First-principles data

Formula	Space group	System	Method	Electron affinity [eV]
orthorhombic MgHg₄SeTe₄	Imm2	(100)-oriented surface, 6.8 Å film	AM05	3.82